Calculated properties

Within r2SCAN meta-GGA, CeIr3Si2 (P6/mmm) is found to have a mean net atomic charge of Ce from Bader analysis of 1.70 e, a mean net atomic charge of Ir from Bader analysis of -1.25 e and a mean net atomic charge of Si from Bader analysis of 1.03 e.

Within r2SCAN+rVV10, K2CeNp2S6 (No. 12) is found to have a Ce spin moment magnitude (with SOC) of 0.70 μ_B, a Np spin moment magnitude (with SOC) of 3.28 μ_B and a spin contribution to the total magnetic moment with SOC of 7.72 μB per formula unit.

Within r2SCAN meta-GGA, Pd6PtCu (No. 123) is found to have an ε_2^inter(0.5 eV) of 150, an ε_2^inter(0.75 eV) of 82, an ε_2^inter(1 eV) of 50, an ε_2^inter(1.25 eV) of 38, an ε_2^inter(1.5 eV) of 30 and an ε_2^inter(2 eV) of 18.

Within r2SCAN meta-GGA, Ta3VS6 (No. 182) is found to have an occupation n_5d per Ta atom of 4.0, an occupation n_3d per V atom of 3.8, an occupied V 3d band center relative to the Fermi level of -2.49 eV, an occupation n_3p per S atom of 4.5 and an occupied S 3p band center relative to the Fermi level of -4.67 eV.